Computed values

## GdNpTe₄ (space group Imm2, no. 44)
r2SCAN results
1/α at 30.4 nm (TDDFT): 30.0 nm
1/α at 58.4 nm (TDDFT): 39.6 nm
TD-DFT reflectivity R at λ = 30.4 nm: 0.28 %
TD-DFT reflectivity R at λ = 58.4 nm: 1.45 %

## IrMoO₆ (space group P2₁/c, no. 14)
r2SCAN results
1/α at 30.4 nm (TDDFT): 15.9 nm
1/α at 58.4 nm (TDDFT): 8.5 nm
TD-DFT reflectivity R at λ = 30.4 nm: 0.74 %
TD-DFT reflectivity R at λ = 58.4 nm: 7.1 %

## V₂P (space group Pnma, no. 62)
r2SCAN results
1/α at 30.4 nm (TDDFT): 29.2 nm
1/α at 58.4 nm (TDDFT): 9.2 nm
TD-DFT reflectivity R at λ = 30.4 nm: 0.21 %
TD-DFT reflectivity R at λ = 58.4 nm: 36.9 %

## Ti₂CuAl₅ (space group Pbam, no. 55)
r2SCAN results
1/α at 30.4 nm (TDDFT): 26.6 nm
1/α at 58.4 nm (TDDFT): 55.4 nm
TD-DFT reflectivity R at λ = 30.4 nm: 0.27 %
TD-DFT reflectivity R at λ = 58.4 nm: 4.55 %

## Cs₂ReCl₆ (space group Fm-3m, no. 225)
r2SCAN results
1/α at 30.4 nm (TDDFT): 131.1 nm
1/α at 58.4 nm (TDDFT): 8.7 nm
TD-DFT reflectivity R at λ = 30.4 nm: 0.37 %
TD-DFT reflectivity R at λ = 58.4 nm: 14.0 %
absorption length ratio L_abs(30.4 nm)/L_abs(58.4 nm): 15.1

## CsCeSiSe₄ (space group P2₁2₁2₁, no. 19)
r2SCAN results
1/α at 30.4 nm (TDDFT): 102.9 nm
1/α at 58.4 nm (TDDFT): 16.2 nm
TD-DFT reflectivity R at λ = 30.4 nm: 0.31 %
TD-DFT reflectivity R at λ = 58.4 nm: 4.89 %

## Mn₂FeB₂ (space group P4/mbm, no. 127)
r2SCAN results
1/α at 30.4 nm (TDDFT): 24.4 nm
1/α at 58.4 nm (TDDFT): 6.0 nm
TD-DFT reflectivity R at λ = 30.4 nm: 0.81 %
TD-DFT reflectivity R at λ = 58.4 nm: 29.3 %

## MnP-type PdGe
r2SCAN results
1/α at 30.4 nm (TDDFT): 16.0 nm
1/α at 58.4 nm (TDDFT): 12.1 nm
TD-DFT reflectivity R at λ = 30.4 nm: 0.72 %
TD-DFT reflectivity R at λ = 58.4 nm: 8.5 %

## zincblende BeS
r2SCAN results
1/α at 30.4 nm (TDDFT): 266.8 nm
1/α at 58.4 nm (TDDFT): 11.2 nm
TD-DFT reflectivity R at λ = 30.4 nm: 0.37 %
TD-DFT reflectivity R at λ = 58.4 nm: 22.3 %

## YCu₂Sn₂ (space group P4/nmm, no. 129)
r2SCAN results
1/α at 30.4 nm (TDDFT): 18.8 nm
1/α at 58.4 nm (TDDFT): 40.0 nm
TD-DFT reflectivity R at λ = 30.4 nm: 0.59 %
TD-DFT reflectivity R at λ = 58.4 nm: 0.70 %

## Bi3FeMo2O12 (space group C2/c)
r2SCAN results
1/α at 30.4 nm (TDDFT): 15.9 nm
1/α at 58.4 nm (TDDFT): 11.0 nm
TD-DFT reflectivity R at λ = 30.4 nm: 0.61 %
TD-DFT reflectivity R at λ = 58.4 nm: 6.65 %

## Li₂FeSiS₄ (space group Pmn2₁, no. 31)
r2SCAN results
1/α at 30.4 nm (TDDFT): 149.0 nm
1/α at 58.4 nm (TDDFT): 19.8 nm
TD-DFT reflectivity R at λ = 30.4 nm: 0.17 %
TD-DFT reflectivity R at λ = 58.4 nm: 7.8 %